DFT results

(10-10)-oriented LaCl3 surface, reaction La* + 3 Cl* + 3 H(Me2amd)(g) → La vacancy + La(Me2amd)3(g) + 3 HCl(g) (Me2amd = N,N'-dimethylacetamidinate) at a top La atom (originally bonded to 8 Cl), 1.96 nm² surface cell / rev-vdW-DF2//r²SCAN+rVV10 (remark: r2SCAN+rVV10 missed its lab check on which materials etch) / overall ΔE per removed atom: 6.00 eV